First-principles data

With PET-OMAD-S (machine-learned potential), we obtain for ordered MgS0.25Se0.25Te0.5 (Amm2) a modulus of rigidity (Hill average) of 12.62 GPa, a Young's modulus (Voigt–Reuss–Hill average) of 34.31 GPa, a highest Γ-point phonon frequency of the simulation cell of 307.4 cm-1 and a configurational energy (Pmm2 ordering taken as zero) of 5.002 meV atom⁻¹.
With rigid-ion Morse (force field), we obtain for SnGeO4 (Cmmm) (+4.5% uniaxial strain along [100]) a lowest optical-branch frequency at the BZ center (negative for an imaginary mode) of 184.7 cm-1.
Calculations on ScB3N4 (C2/m) with r2SCAN+D3(BJ) yield a crystal density of 2.777 g/cm3, an avg. NN distance rNN of 1.539 Å, an a of 28.61 Å, a lattice parameter b of 2.595 Å, a lattice constant c of 4.298 Å and a lattice parameter β (conventional cell) of 90.52 degrees.
Calculations on ordered Ge0.375Si0.625 (Pmm2) (+4.5% biaxial strain parallel to (001), zero out-of-plane strain) with GFN1-xTB (tight binding) yield a computed direct gap Eg,dir of 0.321 eV.
With LDA, we obtain for B20 MnSi (P213) (+0.5% biaxial strain in the (001) plane) a total magnetic moment per atom of 0.40 μB per atom. As measured, unstrained MnSi (B20, P213) has a saturation moment per atom of 0.2 μB (spontaneous moment per Mn; helimagnetic in zero field).
Calculations on WMoS2Se2 (P-6m2) (+1.5% uniaxial strain along [1-100]) with GFN1-xTB (tight binding) yield a me* of 0.57 m_0.
With HSE06@PBE, we obtain for ordered AlSb0.25As0.75 (P-43m) (+0.75% (001) biaxial strain) a computed direct gap Eg,dir of 1.289 eV.
With LDA, we obtain for Cd3ZnO4 (Cm) a crystal density of 6.667 g/cm3, an avg. NN distance rNN of 2.052 Å, an a of 11.52 Å, a lattice parameter b of 3.412 Å, a lattice constant c of 5.999 Å and a lattice parameter β (conventional cell) of 99.61 degrees.
With LDA, we obtain for Ba2SrWO6 (R-3) (+1% strain along the [0001] axis, no transverse cell relaxation) a computed direct gap Eg,dir of 2.921 eV.
Calculations on CaMg2Sb2 (P-3m1) with r2SCAN+D4 yield a computed direct gap Eg,dir of 2.044 eV.
Calculations on WMo2N3 (P-3m1) with r2SCAN yield a crystal density of 11.51 g/cm3, an avg. NN distance rNN of 2.171 Å, an a of 2.850 Å and a lattice constant c of 17.14 Å.
With RPBE, we obtain for SnHfSiO6 (P2221) (P2221 chemical order, 100% hetero-pairs) (remark: doubtful: it includes the strain energy of another functional's geometry) a configurational energy (P2 ordering taken as zero) of 0.951 meV atom⁻¹.
Calculations on Ge3Si5C5Sn3 (R3m) (+4.5% biaxial strain parallel to (0001), zero out-of-plane strain) with PBE yield a computed VBM–CBM gap of 0.00 eV.
With GFN1-xTB (tight binding), we obtain for Ge5Sn (I-4m2) (ε_[001] = -0.75%, uniaxial) a cell volume per atom of 25.5 Å³/atom.
Calculations on CoNi3Si2 (P21/m) (+2.4% (001) biaxial strain) with PET-OMat-S (machine-learned potential) yield a cell volume per atom of 11.2 Å³/atom.
With PBEsol, we obtain for Ti3AlC2 (P63/mmc) (-1% biaxial strain in the (0001) plane) an electronic DOS in a window of about ±0.4 eV centered on the Fermi energy of 0.326 states/eV per atom, a strain energy Es of 3.360 meV atom⁻¹ and a mean in-plane normal stress in the tension-positive convention of -4.326 GPa.